| Crystal | Space group | Case | Theory | Result |
|---|---|---|---|---|
| ZrTa2Fe3 | P4/mmm | - | PBEsol | elastic constant C13 156.2 GPa; elastic constant C33 284.0 GPa; elastic constant C44 55.94 GPa; largest spin moment on one atom 0.888 μB; Poisson's ratio (Hill average) 0.358; longitudinal speed of sound in a polycrystal 4.959 km/s |
| Al7PAs4Sb2 | R3m | - | r2SCAN | elastic constant C13 35.01 GPa; elastic constant C33 144.1 GPa; elastic constant C44 35.73 GPa; Poisson's ratio (Hill average) 0.255; Vickers hardness (empirical estimate) 6.192 GPa; longitudinal speed of sound in a polycrystal 5.784 km/s |
| tetragonal Ag₂CoY₃ | No. 123 | - | PBEsol | elastic constant C13 64.86 GPa; elastic constant C33 115.9 GPa; elastic constant C44 34.85 GPa; largest spin moment on one atom 0.865 μB; Poisson's ratio (Hill average) 0.323; longitudinal speed of sound in a polycrystal 4.164 km/s |
| TlSbF6 | R-3 | - | PBEsol | elastic constant C13 8.42 GPa; elastic constant C33 33.26 GPa; elastic constant C44 5.45 GPa; Poisson's ratio (Hill average) 0.291; longitudinal speed of sound in a polycrystal 2.196 km/s; transverse speed of sound in a polycrystal 1.192 km/s |
| rhombohedral CClN | No. 160 | - | LDA | elastic constant C13 1.90 GPa; elastic constant C33 108.5 GPa; elastic constant C44 3.10 GPa; Poisson's ratio (Hill average) 0.297 |
| tetragonal Ba₅Sb₂OS | No. 123 | - | PBEsol | elastic constant C13 21.51 GPa; elastic constant C33 75.14 GPa; elastic constant C44 18.15 GPa; Poisson's ratio (Hill average) 0.261; longitudinal speed of sound in a polycrystal 3.642 km/s; transverse speed of sound in a polycrystal 2.072 km/s |
| tetragonal Pt₂VLi | No. 123 | - | PBEsol | elastic constant C13 88.75 GPa; elastic constant C44 107.0 GPa; transverse speed of sound in a polycrystal 2.486 km/s; elastic Debye temperature 345.7 K |
| TiAg | P4/mmm | - | rev-vdW-DF2 | elastic constant C13 97.07 GPa; elastic constant C33 178.4 GPa; elastic constant C44 69.55 GPa; Poisson's ratio (Hill average) 0.360; longitudinal speed of sound in a polycrystal 4.662 km/s; transverse speed of sound in a polycrystal 2.182 km/s |
| trigonal IrLi₂CuH₆ | No. 164 | - | LDA | elastic constant C13 0.72 GPa; elastic constant C33 254.1 GPa; elastic constant C44 0.70 GPa; Poisson's ratio (Hill average) 0.327 |
| rhombohedral Ga₄NiCo₂Ir | No. 166 | - | PBEsol | elastic constant C13 133.4 GPa; elastic constant C33 337.8 GPa; elastic constant C44 50.66 GPa; largest spin moment on one atom 0.551 μB; Poisson's ratio (Hill average) 0.358; longitudinal speed of sound in a polycrystal 5.072 km/s |
| Fe5Pt3 | I4/mmm | - | PBEsol | elastic constant C13 175.8 GPa; elastic constant C33 279.2 GPa; elastic constant C44 94.02 GPa; largest spin moment on one atom 2.778 μB; Poisson's ratio (Hill average) 0.341; longitudinal speed of sound in a polycrystal 4.745 km/s |
| rhombohedral Zr₂LaNaO₆ | No. 146 | with the lattice vectors of NaLaTi₂O₆ | PBEsol | elastic constant C13 196.7 GPa; elastic constant C33 296.9 GPa; elastic constant C44 33.59 GPa; Poisson's ratio (Hill average) 0.415; longitudinal speed of sound in a polycrystal 7.014 km/s; transverse speed of sound in a polycrystal 2.673 km/s |